{"formula": "Cu₂Ge₂SSe₂Te", "sg": "Pm, no. 6", "xc": "rVV10", "d_avg (Cu site to first-shell neighbours) [angstrom]": 2.882}